Calculated properties

r²SCAN run on CuFe₈Nb₃ [R3m] finished: 4d orbital population per Nb atom (occupied states) = 4.4, centre of gravity of the occupied Nb 4d states with respect to the Fermi energy = -2.56 eV, 3d orbital population per Fe atom (occupied states) = 6.8, centre of gravity of the occupied Fe 3d states with respect to the Fermi energy = -2.58 eV, 3d orbital population per Cu atom (occupied states) = 9.7, centre of gravity of the occupied Cu 3d states with respect to the Fermi energy = -2.93 eV
r2SCAN+rVV10 run on Rh₂PtTe₆ [P-31m] finished: 5d orbital population per Pt atom (occupied states) = 8.9, centre of gravity of the occupied Pt 5d states with respect to the Fermi energy = -3.88 eV, 4d orbital population per Rh atom (occupied states) = 8.4, centre of gravity of the occupied Rh 4d states with respect to the Fermi energy = -2.62 eV, 5s orbital population per Te atom (occupied states) = 1.8, centre of gravity of the occupied Te 5s states with respect to the Fermi energy = -11.54 eV
r²SCAN run on Pd₃CeRb₂F₁₂ [R-3m] finished: 4p orbital population per Rb atom (occupied states) = 6.0, barycentre of the filled part of the Rb 4p band referenced to the valence band edge Ev = -8.99 eV, 5d orbital population per Ce atom (occupied states) = 1.2, barycentre of the filled part of the Ce 5d band referenced to the valence band edge Ev = -3.59 eV, 4f orbital population per Ce atom (occupied states) = 0.8, barycentre of the filled part of the Ce 4f band referenced to the valence band edge Ev = -2.58 eV
r2SCAN+U run on IrPtNiO₆ [P-31c] finished: 2p orbital population per O atom (occupied states) = 4.8, centre of gravity of the occupied O 2p states with respect to the Fermi energy = -4.08 eV
r2SCAN+rVV10 run on C₄H₁₂O₁₀Sr [P-1] finished: 1s orbital population per H atom (occupied states) = 0.4, barycentre of the filled part of the H 1s band referenced to the valence band edge Ev = -6.54 eV, 2p orbital population per C atom (occupied states) = 2.2, barycentre of the filled part of the C 2p band referenced to the valence band edge Ev = -5.63 eV, 2p orbital population per O atom (occupied states) = 4.9, barycentre of the filled part of the O 2p band referenced to the valence band edge Ev = -3.48 eV
r²SCAN run on Ga₃Pd₅Ba [Cmcm] finished: 5p orbital population per Ba atom (occupied states) = 5.9, centre of gravity of the occupied Ba 5p states with respect to the Fermi energy = -13.60 eV, 4d orbital population per Pd atom (occupied states) = 9.3, centre of gravity of the occupied Pd 4d states with respect to the Fermi energy = -3.08 eV, 4s orbital population per Ga atom (occupied states) = 1.3, centre of gravity of the occupied Ga 4s states with respect to the Fermi energy = -6.56 eV
r2SCAN+rVV10 run on AcCsGeS₄ [P2₁/m] finished: 5p orbital population per Cs atom (occupied states) = 6.0, barycentre of the filled part of the Cs 5p band referenced to the valence band edge Ev = -7.37 eV, 6d orbital population per Ac atom (occupied states) = 1.7, 5f orbital population per Ac atom (occupied states) = 0.5, barycentre of the filled part of the Ac 5f band referenced to the valence band edge Ev = -2.94 eV, 4s orbital population per Ge atom (occupied states) = 1.1
r2SCAN+rVV10 run on BiAu₂La [P6₃/mmc] finished: 6s orbital population per Bi atom (occupied states) = 1.8, centre of gravity of the occupied Bi 6s states with respect to the Fermi energy = -10.97 eV, 6p orbital population per Bi atom (occupied states) = 3.6, centre of gravity of the occupied Bi 6p states with respect to the Fermi energy = -2.86 eV